Simulation summary

Task: estimate the DFT-PBEsol result for a (11-20) film of NbSiC2 (about 8 Å thick, with W for the outermost Nb).
Answer: density of states at the Fermi level 0.365 states/eV per atom

Q: What does DFT-PBE give for the point defect Ba_K (6-fold site) in Rb₂K₂OBr₂ in Imm2, orthorhombic (doped with 10% barium) (remark: doubtful)?
A: The mean distance from the doped site to its nearest neighbour is 2.329 Å.

Task: estimate the DFT-PBEsol result for a RbAsF₆(112̄0) slab in R3̄, rhombohedral (7.6 Å thick).
Answer: surface energy 0.07 J/m²

Q: What does r²SCAN+D4 give for Bi2Sb2Se3Te2S in Cm (remark: doubtful: it includes the strain energy of another functional's geometry)?
A: The energy of formation is -0.27 eV per atom.

Task: estimate the DFT-PBE result for a Cd₂SSe(112̄0) slab in R3̄m, rhombohedral (8.0 Å thick).
Answer: theoretical smallest direct gap 0.256 eV

Q: What does DFT-PBEsol give for SnGe in Pm, monoclinic?
A: The density of states within about 0.4 eV of the Fermi level is 0.098 states/eV per atom.

Q: What does DFT-PBEsol give for a Mo₂Ga₅(100) slab in P4/mbm, tetragonal (13.7 Å thick) (remark: doubtful: it includes the strain energy of another functional's geometry)?
A: The surface energy is 1.69 J/m².

Q: What does MS2 give for NbMoS2Se2 in P3m1 (remark: doubtful: the average over energy may be far from the value at the Fermi level itself, and can even change the other way)?
A: The density of states within about 0.4 eV of the Fermi level is 0.370 states/eV per atom.

Q: What does PBE+D3(BJ) give for Bi substituting for Se in TaSeTe in R3m (25% Bi)?
A: The density of states within about 0.4 eV of the Fermi level is 0.705 states/eV per atom.

Task: estimate the HSE06@PBE result for a CaZrO₃(112̄0) slab in P3m1, trigonal (7.1 Å thick).
Answer: ionization potential 5.69 eV

Q: What does DFT-PBEsol give for the (11-20) surface of MgZnO2 in P3m1 (8.2 Å film)?
A: The theoretical band gap is 2.11 eV.
When Mg0.5Zn0.5O (alloy) is measured, the band gap is 4.5 eV (film, metastable solid solution).

Q: What does DFT-PBE give for gray antimony (Sb)?
A: The lattice constant a is 4.377 Å and the lattice constant c is 11.49 Å.
In experiments on it, a = 4.307, c = 11.273 Å (trigonal).